{"compound": "pyrite-type PdAs2(111) covered by trigonal Ti6O(0001)", "method": "r²SCAN+rVV10", "separation work [J/m^2]": 3.66, "minimum atom–atom distance between film and substrate [Å]": 2.43, "Φ(Ti6O) − Φ(PdAs2) [eV]": 0.00657}
{"compound": "cubic HfC(100) covered by bcc W(100), coincidence cell 2", "method": "r²SCAN+rVV10", "separation work [J/m^2]": 6.15, "minimum atom–atom distance between film and substrate [Å]": 2.07, "Φ(W) − Φ(HfC) [eV]": 0.0297}
{"compound": "rhombohedral Bi2Te3(0001) covered by monoclinic Ni3Sn4(001)", "method": "r²SCAN+rVV10", "remark": "this method failed a lab check: work of separation", "separation work [J/m^2]": 0.698}
{"compound": "cubic TiN(100) covered by hexagonal PtSn(10-11)", "method": "r²SCAN+rVV10", "separation work [J/m^2]": 2.10, "minimum atom–atom distance between film and substrate [Å]": 2.04, "Φ(PtSn) − Φ(TiN) [eV]": 2.00}
{"compound": "fcc Au(111) covered by hexagonal Ti2AlC(0001)", "method": "r²SCAN+rVV10", "separation work [J/m^2]": 4.27, "minimum atom–atom distance between film and substrate [Å]": 2.65, "Φ(Ti2AlC) − Φ(Au) [eV]": -0.427}
{"compound": "ZrSi2-type HfGe2(010) covered by hexagonal C(0001), coincidence cell 3", "method": "r²SCAN+rVV10", "separation work [J/m^2]": 0.477, "minimum atom–atom distance between film and substrate [Å]": 2.67, "Φ(C) − Φ(HfGe2) [eV]": 0.248}
{"compound": "cubic VH2(111) covered by fcc Pt(100), coincidence cell 4", "method": "r²SCAN+rVV10", "separation work [J/m^2]": 3.43, "minimum atom–atom distance between film and substrate [Å]": 1.72, "Φ(Pt) − Φ(VH2) [eV]": 1.29}
{"compound": "hexagonal MoS2(0001) covered by P-AuBr(001)", "method": "r²SCAN+rVV10", "separation work [J/m^2]": 0.236, "minimum atom–atom distance between film and substrate [Å]": 3.30, "interface dipole potential [eV]": -0.0493}
{"compound": "Ag(111) on C-ended Ti3AlC(001) (antiperovskite structure)", "method": "r²SCAN+rVV10", "ideal work of separation (W_sep) [J/m^2]": 2.03, "metal–substrate work of adhesion Wa (not exceeding 2σ_metal) [J/m^2]": 2.03, "equilibrium contact angle [deg]": 50.1, "interfacial spacing d [Å]": 2.25}
{"compound": "orthorhombic AuSn4(001) covered by orthorhombic PdGe(101)", "method": "r²SCAN+rVV10", "separation work [J/m^2]": 1.51, "minimum atom–atom distance between film and substrate [Å]": 2.61, "Φ(PdGe) − Φ(AuSn4) [eV]": 0.519}
{"compound": "I-42d ZnGeP2(100) on Fm-3m BaO(100)", "method": "r²SCAN+rVV10", "separation work [J/m^2]": 1.08, "minimum atom–atom distance between film and substrate [Å]": 1.83, "interface dipole potential [eV]": 2.80}
{"compound": "zircon-type HfSiO4(101) covered by fcc Rh(110)", "method": "r²SCAN+rVV10", "remark": "this method failed a lab check: work of separation", "separation work [J/m^2]": 1.87}
{"compound": "Fm-3m Ag(111) on F-43m CdS(111)A, fit 3", "method": "r²SCAN+rVV10", "remark": "this method failed a lab check: work of separation", "separation work [J/m^2]": 0.894}
{"compound": "cubic CdTe(110) covered by tetragonal RbAlF4(100)", "method": "r²SCAN+rVV10", "separation work [J/m^2]": 0.235, "minimum atom–atom distance between film and substrate [Å]": 2.41, "interface dipole potential [eV]": -0.474}
{"compound": "cubic RbI(110) covered by pyrochlore La2Zr2O7(110)", "method": "r²SCAN+rVV10", "separation work [J/m^2]": 0.404, "minimum atom–atom distance between film and substrate [Å]": 2.93, "interface dipole potential [eV]": 0.242}
{"compound": "cubic Si(110) covered by tetragonal Ca4As2O(001), coincidence cell 2", "method": "r²SCAN+rVV10", "separation work [J/m^2]": 1.07, "minimum atom–atom distance between film and substrate [Å]": 2.44, "interface dipole potential [eV]": -2.47}